Calculated properties

When a substitutional Cd impurity at the In site (site 2 of 3) in monoclinic In$_{3}$Ga$_{2}$P$_{3}$As$_{2}$ (space group No. 8) (1 in 9) is calculated with DFT (PBE) (remark: doubtful), the energy of substitution is 0.83 eV.
We ran DFT (PBE) on a substitutional W impurity at the Ta site in hexagonal TaNb$_{2}$N$_{3}$ (space group No. 187) (1 in 4) (remark: doubtful: it includes the strain energy of another functional's geometry) and found that its energy of substitution is 1.57 eV.